Calculated properties

ordered In0.5Ga0.5Sb [Cm]
functional: r2SCAN+D4
E_f: -0.18 eV per atom

CdGa4P4Te [R3m]
functional: PET-OMat-S+D3(BJ) (machine-learned potential)
E_f: -0.31 eV per atom

calcium bismuth nitride (CaBiN) [Pmmn]
functional: r2SCAN
E_f: -0.56 eV per atom

cesium calcium scandium fluoride (CsCaScF6) [P-6]
functional: r2SCAN
E_f: -3.86 eV per atom

ordered PbMgS0.5TeSe0.5 [Amm2]
functional: PBEsol
E_f: -0.69 eV per atom

TaTe2H [R3m]
functional: RPA@r2SCAN
E_f: -0.47 eV per atom

Ti-Ta-Al compound Ti3TaAl4 [C2/m]
functional: r2SCAN
E_f: -0.42 eV per atom

rubidium tin hydride (Rb2SnH6) [Fm-3m]
functional: RPA@r2SCAN
E_f: -0.04 eV per atom